First-principles data

r2SCAN meta-GGA run on carbon segregated at the Cu(111)∥Ti(0001) coincidence interface, most stable interstitial site, one solute atom per 0.66 nm², matched at 4:3 surface cells, rotated by 30°, Ti strained by -0.6% and -0.6% (remark: not checked against measurements; an idealized interface, with no sites tried inside the Ti; a lower, rearranged form isn't counted) finished: segregation energy relative to an interstitial site in bulk Cu (negative = favorable segregation) = -2.27 eV
HSE06 hybrid DFT run on monoclinic zirconia [P2_1/c], Pb-for-Zr substitution, in its lowest form at each charge (remark: not checked against measurements) finished: charge-state -2 relaxation volume, Fermi level pinned to the valence band edge = 15.6 Å3, relaxation volume at charge -2, Fermi level at the bottom of the conduction band = 16.7 Å3, slope of defect formation energy vs. (001) biaxial tensile strain, charge state -2, Fermi level at VBM = -348 meV/%, strain coefficient of the formation energy for uniaxial stress along [100], tension positive, charge state q = -2, EF = VBM = -155 meV/%
ωB97M-V//r2SCAN+rVV10 run on hydrogen-terminated Si(001)-2×1 surface with SB steps in the non-rebonded configuration, reaction GeH4(g) + H* → GeH3* + H2(g) (exchange with a surface group; the molecule's Ge atom gives one of its own H atoms to the leaving group, and takes the surface's) at a surface Si atom at a step's edge, 4.73 nm² cell (remark: not checked against measurements) finished: adsorption energy of the reactant before it reacts (negative values mean binding) = -0.28 eV, energy of the separated products relative to the separated reactants = -0.13 eV, reaction energy excluding product desorption (separated reactants to adsorbed products) = -0.17 eV, energy cost of desorbing the gaseous product from the surface = 0.04 eV
r2SCAN + T-matrix and Boltzmann transport run on 3C-silicon carbide, interstitial Cu, charge +1, no free-carrier scattering (remark: this method missed its lab check on dopants that give free carriers; the defect's scattering is probably a little low; may not be converged in the phonon mesh) finished: lattice thermal conductivity at 300 K for a defect concentration of 1 × 10¹⁷ cm⁻³ = 502 W m-1 K-1, lattice thermal conductivity (LTC) with 1 × 10^18 defects/cm^3 at T = 300 K = 480 W m-1 K-1, κ_lat(300 K) at a defect concentration of 1×10¹⁹ cm⁻³ = 395 W m-1 K-1, phononic thermal conductivity at 300 K with 1 × 10²⁰ defects per cubic centimeter = 226 W m-1 K-1
r2SCAN+rVV10//PBE0-D3(BJ) run on gas-phase reaction AlH(CH3)Br → Al(CH3) + HBr (remark: the same calculation in ωB97M-V missed its lab check on main-group barriers; the saddle lies below the separated products) finished: one-step enthalpy of activation, 298 K = 260.4 kJ mol⁻¹
RPBE + dilute-defect thermodynamics with r2SCAN vibrations run on Al2Sc [Fd-3m], antisite Sc on the Al sublattice (remark: not checked against measurements) finished: log10 of the equilibrium defect concentration per lattice site at 400 °C in the stoichiometric crystal = -9.3, log10 ceq (per lattice site) at 400 °C, Al-rich by 0.2 at.% = -15.9, log10 ceq (per lattice site) at 400 °C, Sc-rich by 0.2 at.% = -2.7
HSE06 + one-dimensional multiphonon theory run on zinc-blende SiGe [F-43m], vacant Ge site, an ordered alloy, net spin 0 μB at charge 0 and 1 μB at charge -1 (remark: the same atoms are lower as another defect; the spin is unsure; from an extrapolated curve; such values missed their lab check badly, and real capture can be far faster) finished: electron capture cross section by direct multiphonon emission at 300 K for the defect in charge state 0 = 2.1e-18 cm², electron capture cross section by direct multiphonon emission at 150 K for the defect in charge state 0 = 2.7e-20 cm², electron capture cross section by direct multiphonon emission at 450 K for the defect in charge state 0 = 1.4e-17 cm², direct multiphonon electron capture coefficient at 300 K for the defect in charge state 0 = 4.2e-11 cm³/s, thermal activation energy of σn near 300 K, electron capture at q = 0 = 0.14 eV
r2SCAN+rVV10//rev-vdW-DF2 run on N2H4 adsorbed on Ru(0001) precovered with 0.6 cymene per nm², 1.59 nm² cell, cymene: p-cymene (remark: the same calculation in rev-vdW-DF2 missed its lab check on clean surfaces) finished: Ead (negative = bound) = -1.62 eV
HSE06 hybrid DFT run on IGZO [P2/m], N–F defect pair (N_{O}–F_{O}), Ga and Zn ordered in rows, charge +1, spin 1/2, on the O site with 2 Ga and 2 Zn at a mean 2.03 Å and the O site with 3 In and 1 Zn at a mean 2.12 Å, about Cs symmetry, nucleus: N with 2 Ga at 1.92 Å and 1 Zn at 1.95 Å, part of the defect and with the most spin finished: spin-up minus spin-down p occupation in the atom's PAW sphere = 0.556 electrons
r2SCAN+rVV10 run on a (001) superlattice of perovskite SrTiO3 and CaTiO3, 1 and 1 cation planes in turn, stress-free, space group Pmc21 (remark: not checked against measurements) finished: normalized projection of the VBM onto O atoms = 0.96, fraction of Ti character at the bottom of the conduction band = 0.94
DD-PBE0 on HSE06 geometries run on Si2N2O [Cmc21], O on N's site next to a vacancy of Si, charge 0, spin 1/2, about C1 symmetry, nucleus: Si with 1 O at 1.61 Å and 3 N at 1.69 to 1.79 Å, 2.51 Å from the atom with the most spin finished: net unpaired spin inside the atomic Voronoi polyhedron = 0.012 electrons
HSE06 hybrid DFT run on a Si dangling bond (backed by three Si) near the interface of SiO2 on Si0.75Ge0.25(001) strained to Si, 0.8 Å into the Si0.75Ge0.25 from interface 2, total charge +1, reaction: Si-H → bare Si + H in a nearby bond (remark: one path at one site in one model; the products have a lower arrangement; this method missed its lab check) finished: reverse energy barrier = 0.64 eV
B2GP-PLYP-D3(BJ)//ωB97X-D3(BJ) run on gaseous Mn(CO)2, name: dicarbonylmanganese (remark: not checked against measurements; a ground state's spin is unsure; spin-contaminated) finished: VDE of the anion = 0.37 eV
transition-state theory on r2SCAN+rVV10 run on pristine W(110), reaction Mo(NtBu)2(NMe2)2 → Mo(NtBu)2(NMe2)* + NMe2* (Mo(NtBu)2(NMe2)2 = bis(tert-butylimido)bis(dimethylamido)molybdenum) at a full inhibitor layer of ethanol (bound by EtOH → C2H5O* + ½ H2; 6.7 per nm²), less one molecule per cell,, 1.48 nm² cell, gas at 10 Pa (remark: not checked against measurements; its electronic state is in doubt; the reference layer relaxed to a lower form; with estimated vibrations) finished: Arrhenius activation energy of the reaction from the adsorbed state at 250 °C = 2.76 eV, log10 of the attempt frequency for reaction from the adsorbed state in s⁻¹ at 250 °C = 9.3, log10(k/s⁻¹) from the adsorbed state at 250 °C = -17.3, log10 of the one-way (forward) rate per site in s⁻¹ at 250 °C, with no reverse reaction = -25.7
LAK ΔSCF on r2SCAN geometries run on amorphous 4:1:1 indium-gallium-zinc oxide, Zn atom (neighbours O at 1.87, 1.95, 1.96 and 2.09 Å; nearest metal In at 2.94 Å), defect-free, quenched sample 4 (remark: not checked against measurements; a learned potential made the glass) finished: EB(Zn 2p) − ⟨EB(Zn 2p, defect-free film)⟩ = 0.29 eV
r2SCAN meta-GGA run on wurtzite AlN alloyed with Zn and V at 8.33% and 4.17% of the cation sites, respectively, stress-free, one quasi-random Al42Zn4V2N48 cell (remark: not checked against measurements) finished: a-axis lattice constant = 3.123 Å, unit-cell dimension along the c axis = 5.005 Å
rev-vdW-DF2 run on Cl atom transfer from adsorbed Ta(CH3)2Cl2 to the Al-terminated Al3Ta(110) surface, leaving Ta(CH3)2Cl* finished: Ta-Cl bond length in the transition state (breaking bond) = 3.44 Å, imaginary frequency of the transition state (magnitude, rigid slab) = 82 cm^-1, Q_ads^TS (Bader, net) = -2.25 e, ZPE correction to the forward barrier = -0.02 eV
r2SCAN+rVV10//rev-vdW-DF2 run on reaction CoCp2* → Co(cyclo[CCHCHCHCH])(Cp)* + H* on Co/Si-terminated CoSi(100) precovered with 20.5 Co per nm², 1.56 nm² cell (remark: the same calculation in rev-vdW-DF2 missed its lab check on clean surfaces' barriers; the energy of spin polarization is rev-vdW-DF2's; it may split as it lands; the slab's lower magnetic state isn't used) finished: activation energy from the adsorbed reactant = 0.17 eV
HISS run on near-interface regular Zn–O bond, a-Al2O3 on a-In3GaZn2O8, 0.6 Å into the amorphous In3GaZn2O8 from interface 2, total charge 0, reaction: Zn-O + H2 → Zn-H + H-O (remark: one path at one site in one model; may include a change elsewhere in the stack; not checked against measurements) finished: transition-state energy, ETS, with the bare neutral site and H2 in the gas phase as the energy zero = 1.82 eV, final-state energy relative to the isolated neutral site and gas-phase H2 = 0.66 eV
rev-vdW-DF2//r2SCAN+rVV10 run on pristine AlN(10-10), etch step CH3F(g) → CH3 (on 1 N) + F (on 1 Al) (CH3F breaking its C-F bond), 0.93 nm² cell (remark: not checked against measurements) finished: ΔE_ads prior to reaction (< 0 when bound) = -0.84 eV, E_rxn (product minus isolated reactants) = -3.57 eV
r2SCAN meta-GGA run on amorphous In-Zn-O with In:Zn = 1:1, In atom (bonded to 5 O and 1 H; to 5 O without the defect; 1.82 Å from the defect) at an O vacancy holding two H (charge 0; as two H on metals; the missing O was bonded to 4 In; nearest metals In at 2.1 Å, In at 2.2 Å, In at 2.2 Å, In at 2.3 Å and Zn at 3.5 Å) (remark: such values missed their lab check, which had only other elements; a learned potential made the glass) finished: C_Q (e²qQ/h) of ¹¹⁵In = 225 MHz, quadrupolar asymmetry = 0.35
transition-state theory on rev-vdW-DF2//r2SCAN+rVV10 run on H-terminated Ge(111), reaction SiH2Cl2(g) + H* → SiH2Cl* + HCl(g) (exchange with a surface group; the two bonds swap partners) at a surface Ge atom, 1.25 nm² cell (remark: not checked against measurements) finished: log₁₀ of the rate of crossing the barrier from the gas, per free site, in s⁻¹, at p = 1 Torr and T = 300 °C = -12.2, log₁₀ of the rate of crossing the barrier from the gas, per free site, in s⁻¹, at p = 1 Torr and T = 400 °C = -10.0, log₁₀ of the rate of crossing the barrier from the gas, per free site, in s⁻¹, at p = 1 Torr and T = 500 °C = -8.4, log10(k/s⁻¹) from the adsorbed state at 300 °C = -2.8, log10(k/s⁻¹) from the adsorbed state at 400 °C = -0.5
rev-vdW-DF2 run on β-Si3N4(0001) surface terminated with 6.0 NH2 and 6.0 NH per nm², band of the antisymmetric Si-N stretch of NH bonded to two Si (mixed with the bend of NH bonded to two Si; motion of the slab's own bonds; 9 modes per cell), 1.5 nm² cell finished: ⟨d⟩ of the stretching bonds = 1.718 Å
PBEsol + Boltzmann transport run on Si-terminated (111) surface of fluorite NiSi2 after random deposition of 15.9 O atoms/nm² and annealing, mean of 2 samples, cut with its top layer 0.78 Å above the next (Ni) layer, 151 Å² surface cell (remark: the same calculation in r2SCAN missed its lab check on pure metals) finished: diffuse scattering fraction 1 - p (0 for specular scattering) = 0.746, resistivity size-effect coefficient per surface, Δρ × t, thick-film limit = 21.12 μΩ cm nm